trigonal Ba1 In1 Sn1 (P3m1, trigonal) by DFT (r2SCAN) → avg. Bader vol. (Ba) 31.0 Å³, avg. Bader vol. (In) 35.2 Å³, avg. Bader vol. (Sn) 40.7 Å³